DFT results

Compound, Symmetry, Functional, Computed VBM–CBM gap [eV]
Sr3Ga2O6, I4/mmm, r2SCAN meta-GGA, 1.78
orthorhombic Zr2HfN, Cmc21, r2SCAN meta-GGA, 0.00
alumotantite (TaAlO4), -, an optimally tuned hybrid with spin-orbit coupling, 5.71
tetragonal ZnMgSe2, I-42d, HSE06 hybrid DFT, 3.01
alpha-Ga4GeO8, C2/m, HSE06 hybrid DFT, 4.25
hexagonal Cu3Si, P63/mmc, r2SCAN meta-GGA, 0.00
tetragonal BeCu2GeSe4, I-4, DD-r2SCANH with spin-orbit coupling, 1.17
tetragonal Al4Fe3Mn2, I4/mmm, r2SCAN meta-GGA, 0.00